Q: What does r2SCAN give for O in an interstitial site at the interface between NiSi(212) and the Si(001) substrate (0.56×10¹⁴ per cm²) (remark: another sort of site lies lower; an idealized interface; this method failed its lab check)?
A: The n-type SBH modulation by the interfacial dopant, relative to the undoped contact is -0.01 eV.

Task: estimate the r2SCAN result for Sn_Si substitutional impurity at the CoSi2(110)∥Si(110) interface (1.59×10¹⁴ per cm²) (remark: an idealized interface; this method failed its lab check).
Answer: n-type SBH modulation by the interfacial dopant, relative to the undoped contact -0.04 eV

Q: What does r2SCAN give for silicon substituting for gallium at the Pt(001)/GaAs(001) interface (1.56×10¹⁴ per cm²) (remark: a lone dopant may differ; an idealized interface; this method failed its lab check on Si and Ge)?
A: The n-type SBH modulation by the interfacial dopant, relative to the undoped contact is -0.06 eV.

Q: What does r2SCAN give for substitutional In on the Si site at the C49-TiSi2(010)/Si(001) interface (1.69×10¹⁴ per cm²) (remark: a nearly equal site gives another shift; an idealized interface; this method failed its lab check)?
A: The n-type SBH modulation by the interfacial dopant, relative to the undoped contact is 0.16 eV.

Q: What does r2SCAN give for Si in place of Ga at the interface of HfN(111) on GaN(0001) (0.71×10¹⁴ per cm²) (remark: an idealized interface; this method failed its lab check on Si and Ge)?
A: The n-type SBH modulation by the interfacial dopant, relative to the undoped contact is -0.08 eV.

Q: What does r2SCAN give for Sb substituting for Si at the ZrSi(001)/Si(111) interface (1.95×10¹⁴ per cm²) (remark: the Fermi level reaches a band edge; an idealized interface; this method failed its lab check)?
A: The n-type SBH modulation by the interfacial dopant, relative to the undoped contact is -0.16 eV.

Q: What does r2SCAN give for antimony replacing silicon at the interface between type-B CoSi2(111) and Si(111) (0.65×10¹⁴ per cm²) (remark: an idealized interface; this method failed its lab check)?
A: The n-type SBH modulation by the interfacial dopant, relative to the undoped contact is -0.13 eV.

Q: What does HSE06 give for S in place of Ge or Si at the interface of Ti5Si3(0001) on Si0.5Ge0.5(111) (1.88×10¹⁴ per cm²) (remark: another sort of site lies lower; a lone dopant may differ; an idealized interface; the same calculation in r2SCAN failed its lab check)?
A: The n-type SBH modulation by the interfacial dopant, relative to the undoped contact is -0.05 eV.

Q: What does r2SCAN give for Ga substituting for Si at the NiSi(100)/Si(111) interface (1.3×10¹⁴ per cm²) (remark: an idealized interface; this method failed its lab check)?
A: The n-type SBH modulation by the interfacial dopant, relative to the undoped contact is 0.08 eV.

Task: estimate the r2SCAN result for aluminum replacing silicon at the interface between type-B CoSi2(111) and Si(111) (0.65×10¹⁴ per cm²) (remark: an idealized interface; this method failed its lab check).
Answer: n-type SBH modulation by the interfacial dopant, relative to the undoped contact 0.00 eV

Q: What does HSE06 give for P in place of Ge at the interface of PtGe2(100) on Ge(001) (1.55×10¹⁴ per cm²) (remark: the Fermi level reaches a band edge; a coarse k-mesh; a lone dopant may differ; an idealized interface; the same calculation in r2SCAN failed its lab check)?
A: The n-type SBH modulation by the interfacial dopant, relative to the undoped contact is -0.02 eV.

Task: estimate the r2SCAN result for Ir in place of Ni at the interface of NiSi0.5Ge0.5(010) on Si0.5Ge0.5(001) (0.81×10¹⁴ per cm²) (remark: the Fermi level reaches a band edge; an idealized interface; this method failed its lab check).
Answer: n-type SBH modulation by the interfacial dopant, relative to the undoped contact 0.01 eV

Q: What does HSE06 give for S substituting for Ge at the NiGe(010)/Ge(001) interface (1.55×10¹⁴ per cm²) (remark: a coarse k-mesh; an idealized interface; the same calculation in r2SCAN failed its lab check)?
A: The n-type SBH modulation by the interfacial dopant, relative to the undoped contact is 0.00 eV.

Task: estimate the HSE06 result for O_As at the As-terminated ErAs(001)/GaAs(001) interface (1.56×10¹⁴ per cm²) (remark: the Fermi level reaches a band edge; a coarse k-mesh; a lone dopant may differ; an idealized interface; the same calculation in r2SCAN failed its lab check on Si and Ge).
Answer: n-type SBH modulation by the interfacial dopant, relative to the undoped contact -0.03 eV

Q: What does r2SCAN give for C substituting for Si at the IrSi(001)/Si(111) interface (1.3×10¹⁴ per cm²) (remark: another sort of site lies lower; an idealized interface; this method failed its lab check)?
A: The n-type SBH modulation by the interfacial dopant, relative to the undoped contact is 0.00 eV.

Q: What does r2SCAN give for Cl as an interstitial at the interface of C54-TiSi2(010) on Si(001) (0.67×10¹⁴ per cm²) (remark: another sort of site lies lower; an idealized interface; this method failed its lab check)?
A: The n-type SBH modulation by the interfacial dopant, relative to the undoped contact is -0.03 eV.

Q: What does r2SCAN give for As substituting for Si at the ZrSi2(010)/Si(001) interface (0.42×10¹⁴ per cm²) (remark: an idealized interface; this method failed its lab check)?
A: The n-type SBH modulation by the interfacial dopant, relative to the undoped contact is -0.01 eV.

Task: estimate the HSE06 result for Be_Ga at the Pd(001)/GaN(0001) interface (1.42×10¹⁴ per cm²) (remark: a coarse k-mesh; a lone dopant may differ; an idealized interface; the same calculation in r2SCAN failed its lab check on Si and Ge).
Answer: n-type SBH modulation by the interfacial dopant, relative to the undoped contact -0.04 eV

Task: estimate the r2SCAN result for In in place of Si at the interface of MoSi2(110) on Si(111) (0.49×10¹⁴ per cm²) (remark: an idealized interface; this method failed its lab check).
Answer: n-type SBH modulation by the interfacial dopant, relative to the undoped contact 0.01 eV

Task: estimate the HSE06 result for N in place of Ge or Si at the interface of Ti5Si3(0001) on Si0.5Ge0.5(111) (1.88×10¹⁴ per cm²) (remark: another sort of site lies lower; a lone dopant may differ; an idealized interface; the same calculation in r2SCAN failed its lab check).
Answer: n-type SBH modulation by the interfacial dopant, relative to the undoped contact -0.10 eV

Q: What does r2SCAN give for Cl as an interstitial at the interface of TiN(001) on Si(001) (0.67×10¹⁴ per cm²) (remark: the Fermi level reaches a band edge; an idealized interface; this method failed its lab check)?
A: The n-type SBH modulation by the interfacial dopant, relative to the undoped contact is 0.13 eV.

Q: What does r2SCAN give for C substituting for Si at the Ti5Si3(10-11)/Si(001) interface (0.56×10¹⁴ per cm²) (remark: another sort of site lies lower; an idealized interface; this method failed its lab check)?
A: The n-type SBH modulation by the interfacial dopant, relative to the undoped contact is -0.01 eV.

Task: estimate the HSE06 result for P_Si substitutional impurity at the Pt2Si(001)∥Si(001) interface (1.69×10¹⁴ per cm²) (remark: the Fermi level reaches a band edge; an idealized interface; the same calculation in r2SCAN failed its lab check).
Answer: n-type SBH modulation by the interfacial dopant, relative to the undoped contact -0.30 eV

Q: What does r2SCAN give for Pd impurity at the Co site of the CoSi2(001)/Si0.5Ge0.5(001) heterointerface (1.62×10¹⁴ per cm²) (remark: an idealized interface; this method failed its lab check)?
A: The n-type SBH modulation by the interfacial dopant, relative to the undoped contact is -0.13 eV.